SevenNet-l3i5 (machine-learned potential) gives Au2 Ta1 W1 Zr4 (Pmma) (2 + 2 superlattice) a VRH shear modulus G of 22.18 GPa, a VRH-averaged elastic modulus E of 62.97 GPa, an isotropic Poisson ratio (VRH) of 0.419, a polycrystalline longitudinal sound velocity of 3.727 km/s, an aggregate shear-wave velocity V_S of 1.390 km/s and a Debye temperature Θ_D from the average sound velocity of 172.1 K.
Stillinger-Weber (force field) predicts that Cd1 Hg1 Te2 (P3m1) (3 + 3 superlattice) has a VRH shear modulus G of 17.02 GPa, a VRH-averaged elastic modulus E of 45.03 GPa, an isotropic Poisson ratio (VRH) of 0.323, a polycrystalline longitudinal sound velocity of 3.057 km/s, an aggregate shear-wave velocity V_S of 1.562 km/s and a Debye temperature Θ_D from the average sound velocity of 161.1 K.
SevenNet-0 (machine-learned potential) predicts that Co4 Nb1 Ta1 (F-43m) (1 + 1 superlattice) has a VRH shear modulus G of 54.95 GPa, a VRH-averaged elastic modulus E of 151.5 GPa, a highest Gamma-point phonon wavenumber of the calculated cell of 303.7 1/cm, an isotropic Poisson ratio (VRH) of 0.378, a polycrystalline longitudinal sound velocity of 5.042 km/s and an aggregate shear-wave velocity V_S of 2.230 km/s.
MACE-MPA-0 (machine-learned potential) predicts that In1 O3 Sc1 (R3c) has a VRH shear modulus G of 71.38 GPa, a VRH-averaged elastic modulus E of 186.7 GPa, a C11 of 274.4 GPa, a C12 of 134.2 GPa, a C13 of 103.9 GPa and a C33 of 234.2 GPa.
MACE-MPA-0 (machine-learned potential) gives anti-CdI2-type Ta2C a VRH shear modulus G of 130.1 GPa, a VRH-averaged elastic modulus E of 340.4 GPa, a C11 of 498.2 GPa, a C12 of 178.1 GPa, a C13 of 194.9 GPa and a C33 of 532.2 GPa.
MACE-MPA-0 (machine-learned potential) predicts that B1 C1 Ru2 (P-6m2) (1 + 1 superlattice) has a VRH shear modulus G of 144.9 GPa, a VRH-averaged elastic modulus E of 387.4 GPa, a C11 of 606.6 GPa, a C12 of 288.7 GPa, a C13 of 258.2 GPa and a C33 of 740.8 GPa.
PET-MAD-S 1.6 (machine-learned potential) predicts that Nb3 Pt2 Ta3 (R32) (1 + 1 superlattice) has a VRH shear modulus G of 43.23 GPa, a VRH-averaged elastic modulus E of 119.9 GPa, a highest Gamma-point phonon wavenumber of the calculated cell of 271.6 1/cm, an isotropic Poisson ratio (VRH) of 0.387, a polycrystalline longitudinal sound velocity of 3.999 km/s and an aggregate shear-wave velocity V_S of 1.716 km/s.
MACE-MPA-0+D3(BJ) (machine-learned potential) gives YLuNb2O8 (P-1) (2 + 2 superlattice) a VRH shear modulus G of 66.93 GPa, a VRH-averaged elastic modulus E of 175.2 GPa, an isotropic Poisson ratio (VRH) of 0.309, a polycrystalline longitudinal sound velocity of 6.087 km/s, an aggregate shear-wave velocity V_S of 3.202 km/s and a Debye temperature Θ_D from the average sound velocity of 462.5 K.
PET-OMat-S (machine-learned potential) predicts that Mg2HgAs2 (P3m1) has a VRH shear modulus G of 14.17 GPa, a VRH-averaged elastic modulus E of 39.02 GPa, a C11 of 81.83 GPa, a C12 of 50.20 GPa, a C13 of 33.18 GPa and a C33 of 81.07 GPa.
MACE-MPA-0 (machine-learned potential) predicts that Fe1 Ga1 Mn1 Ni4 Si1 (P4/mmm) (1 + 1 superlattice) has a VRH shear modulus G of 69.39 GPa, a VRH-averaged elastic modulus E of 183.1 GPa, a C11 of 205.3 GPa, a C12 of 118.6 GPa, a C13 of 165.4 GPa and a C33 of 267.5 GPa.
PET-OMAD-S (machine-learned potential) gives Ba2 Ca1 Mg1 Pb2 (P21/c) (2 + 2 superlattice) a VRH shear modulus G of 16.67 GPa, a VRH-averaged elastic modulus E of 40.82 GPa, an isotropic Poisson ratio (VRH) of 0.224, a polycrystalline longitudinal sound velocity of 2.808 km/s, an aggregate shear-wave velocity V_S of 1.674 km/s and a Debye temperature Θ_D from the average sound velocity of 168.6 K.
MACE-MPA-0 (machine-learned potential) predicts that Cu3AsSe4 (P-43m) has a VRH shear modulus G of 12.59 GPa, a VRH-averaged elastic modulus E of 34.99 GPa, a C11 of 65.98 GPa, a C12 of 46.24 GPa, a C44 of 14.82 GPa and a highest Gamma-point phonon wavenumber of the calculated cell of 191.9 1/cm. Experimentally, Cu3AsSe4 (I-42m) has a shear modulus of 25.2 GPa (298 K, ultrasound) and a Young's modulus of 70 GPa (298 K).